DFT results

gaseous V(SH)3 (name: tris(sulfanyl)vanadium) was studied in ωB97M-V without VV10//ωB97X-D3(BJ) (remark: not checked against measurements), where its rotationally averaged electronic polarisability in the static limit equals 15.9 Å3.
Within ωB97M-V without VV10//ωB97X-D3(BJ), gaseous SnCl3(dmae) (name: trichloro(2-dimethylaminoethoxo)tin) (remark: not checked against measurements) is found to have a rotationally averaged electronic polarisability in the static limit of 20.4 Å3.
gaseous Si(SiH3)Cl (name: chloro(silyl)silicon) was studied in ωB97M-V without VV10//ωB97X-D3(BJ) (remark: not checked against measurements), where its rotationally averaged electronic polarisability in the static limit equals 11.7 Å3.
Within ωB97M-V without VV10//ωB97X-D3(BJ), gaseous Sc(vinyl)Cl2 (name: dichloro(vinyl)scandium) (remark: not checked against measurements) is found to have a rotationally averaged electronic polarisability in the static limit of 12.6 Å3.
gaseous Ir(CO)3 (name: tricarbonyliridium) was studied in ωB97M-V without VV10//ωB97X-D3(BJ) (remark: not checked against measurements), where its rotationally averaged electronic polarisability in the static limit equals 13.1 Å3.
Within ωB97M-V without VV10//ωB97X-D3(BJ), gaseous FeOF2 (name: difluorooxoiron) (remark: not checked against measurements) is found to have a rotationally averaged electronic polarisability in the static limit of 4.80 Å3.
gaseous ZnCl(Me-amd) (name: chloro(N,N'-dimethylacetamidinato)zinc) was studied in ωB97M-V without VV10//ωB97X-D3(BJ) (remark: not checked against measurements), where its rotationally averaged electronic polarisability in the static limit equals 15.5 Å3.
Within ωB97M-V without VV10//ωB97X-D3(BJ), gaseous VH4 (name: vanadium tetrahydride) (remark: not checked against measurements) is found to have a rotationally averaged electronic polarisability in the static limit of 6.74 Å3.
gaseous SiCl(NH2)3 (name: triaminochlorosilane) was studied in ωB97M-V without VV10//ωB97X-D3(BJ) (remark: not checked against measurements), where its rotationally averaged electronic polarisability in the static limit equals 9.62 Å3.
Within ωB97M-V without VV10//ωB97X-D3(BJ), gaseous Mo(CO)3(PH3) (name: tricarbonyl(phosphine)molybdenum) (remark: not checked against measurements) is found to have a rotationally averaged electronic polarisability in the static limit of 17.9 Å3.
Within ωB97M-V without VV10//ωB97X-D3(BJ), gaseous Si(OMe)4 (name: tetramethoxysilane) (remark: not checked against measurements) is found to have a rotationally averaged electronic polarisability in the static limit of 13.1 Å3.
Within ωB97M-V without VV10//ωB97X-D3(BJ), gaseous In(OH)2 (name: dihydroxoindium) (remark: not checked against measurements) is found to have a rotationally averaged electronic polarisability in the static limit of 7.88 Å3.